DFT results

crystal, space group, method, result
KMoO2F, "P3121, no. 152", G₀W₀@r²SCAN, quasiparticle band narrowing at the Fermi energy (G₀W₀ on top of r²SCAN) 3 %; G0W0 occupied bandwidth (r2SCAN starting point) 1.58 eV; Fermi-level renormalisation factor Z from single-shot GW on r²SCAN 0.56
Tl2HgS2, "P-1, no. 2", r²SCAN+rVV10, formation energy from the elements -0.31 eV atom⁻¹